Computed values

chalcopyrite cadmium silicon arsenide [I-42d] | DFT (r2SCAN) | hole polaron mass 0.22 m_e